Calculated properties

4H-carborundum [P63mc], substitutional nickel on the silicon site (Ni_Si), at the h site of the Si sublattice in 4H, 0 charge state, total spin 1, near-Cs symmetry by HSE06 -> combined contribution of all carbon atoms to the net spin magnetisation 0.52 electrons, combined contribution of all nickel atoms to the net spin magnetisation 1.34 electrons, combined contribution of all silicon atoms to the net spin magnetisation 0.14 electrons